| crystal | space group | functional | lowest zone-center optical phonon frequency (negative if imaginary) [cm⁻¹] |
|---|---|---|---|
| FeCo3Ni3 | P63/m, #176 | EAM (force field) | 127.4 |
| KLaZr2O6 | P4/mmm | PBEsol | -79.86 |
| BaBi2O6 | C2/c | SevenNet-0 (machine-learned potential) | 41.79 |
| Sb2S2Se | R3m, #160 | PET-OMAD-S+D3(BJ) (machine-learned potential) | 52.99 |